[HISS] Ga dangling bond (backed by three As) with added OH near the interface of Al2O3 on In0.5Ga0.5As(110), 0.8 Å into In0.5Ga0.5As from interface 2, the lower-side (110) In0.5Ga0.5As–Al2O3 interface (remark: one site in one model; shallow levels aren't counted; a lower structure may be missing; the passivant also bonds to other atoms; includes a wider rearrangement of the stack): stable charge across the gap of In0.5Ga0.5As = 0.00 e